Computed values

When B substituting for N (next to 3 Hf and 3 Zr) in Hf2Zr2VN5 [R-3m] (1 in 20) is calculated with DFT (r2SCAN) (remark: doubtful), the substitutional energy is 0.97 eV.